DFT results

a hydrogen-like model (on r2SCAN's band mass) run on triclinic Mg4ZnO5 in P-1, #2, bromine substituting for oxygen (BrO) (remark: a hydrogen-like estimate) finished: HSE06 bromine donor ionization energy = 0.04 eV, deepest defect transition level measured from the nearer of the VBM and CBM (HSE06) = 0.04 eV
the study of a defect in HSE06 (with r2SCAN's lattice and size correction) run on Cd2(PO4)F in C2/c, Br on O's site finished: HSE06 bromine donor ionization energy = 0.62 eV, acceptor transition level of the defect above the valence band maximum (HSE06) = 3.70 eV, deepest defect transition level measured from the nearer of the VBM and CBM (HSE06) = 0.62 eV
a hydrogen-like model (on r2SCAN+rVV10's band mass) run on monoclinic Ac4TeSeS4 in P2/m, #10, bromine substituting for sulfur (BrS) (remark: a hydrogen-like estimate) finished: HSE06 bromine donor ionization energy = 0.04 eV, deepest defect transition level measured from the nearer of the VBM and CBM (HSE06) = 0.04 eV
a hydrogen-like model (on r2SCAN+rVV10's band mass) run on monoclinic YAlS3 in C2/c, #15, bromine substituting for sulfur (BrS) (remark: a hydrogen-like estimate) finished: HSE06 bromine donor ionization energy = 0.08 eV, deepest defect transition level measured from the nearer of the VBM and CBM (HSE06) = 0.08 eV
the study of a defect in HSE06 (with r2SCAN+rVV10's lattice and size correction) run on tetragonal Bi2Mg4Al8Te13 in I-4, #82, bromine substituting for tellurium (BrTe) finished: HSE06 bromine donor ionization energy = 0.76 eV, acceptor transition level of the defect above the valence band maximum (HSE06) = 1.78 eV, deepest defect transition level measured from the nearer of the VBM and CBM (HSE06) = 0.76 eV
a hydrogen-like model (on r2SCAN's band mass) run on rhombohedral Mg5SeS4 in R3m, #160, bromine substituting for sulfur (BrS) (remark: a hydrogen-like estimate) finished: HSE06 bromine donor ionization energy = 0.03 eV, deepest defect transition level measured from the nearer of the VBM and CBM (HSE06) = 0.03 eV
the study of a defect in HSE06 (in r2SCAN+rVV10's lattice) run on hexagonal WSe2 in P6_3/mmc, #194, bromine substituting for selenium (BrSe) finished: HSE06 bromine donor ionization energy = 0.24 eV, deepest defect transition level measured from the nearer of the VBM and CBM (HSE06) = 0.24 eV